Simulation summary

Q: What does r2SCAN meta-GGA give for the (11-20) surface of RhCu3Al6 (P3m1) (6.2 Å film)?
A: The work function is 4.66 eV.

Task: estimate the DFT (PBEsol) result for a vanadium-for-Mo substitution in D019 MoCo₃ (sublattice concentration 1/6).
Answer: N(E) within ~0.4 eV of EF 0.911 states/eV per atom, near-EF spin polarization -2.67 %, total spin moment per cell 4.349 μB and largest single-site spin moment (m_max) 0.321 μB